First-principles data

| Formula | Symmetry | Case | Theory | Surface energy σ [J m-2] |
|---|---|---|---|---|
| LaSc8Mg23 | P4/mmm | (100) surface | DFT (r2SCAN) | 0.97 |